First-principles data

1. ZnHgSeS (#9), +1.2% uniaxial strain along [010]: HSE06 hybrid DFT a 8.234 Å, lattice parameter b 8.328 Å, unit-cell edge length c 7.004 Å, ρ 6.407 g/cm^3, mean nearest-neighbour distance 2.440 Å, shortest Hg–neighbor distance in the first coordination shell 2.572 Å
2. Cr₄MnMgSe₈ (#216): r2SCAN meta-GGA a 10.69 Å, ρ 5.002 g/cm^3, mean nearest-neighbour distance 2.532 Å
3. Pt₂CsFr₃H₄ (#38): HSE06 hybrid DFT a 6.418 Å, lattice parameter b 6.420 Å, unit-cell edge length c 13.69 Å, ρ 7.043 g/cm^3, mean nearest-neighbour distance 2.286 Å, mean separation ⟨d⟩ between francium and its 5 closest neighbors 3.237 Å
4. FeNb₂ (#164), at 2.5 GPa: r2SCAN meta-GGA a 4.402 Å, unit-cell edge length c 5.393 Å, ρ 8.867 g/cm^3, mean nearest-neighbour distance 2.636 Å, mean bond length between the Nb site and its 8 nearest neighbours 2.699 Å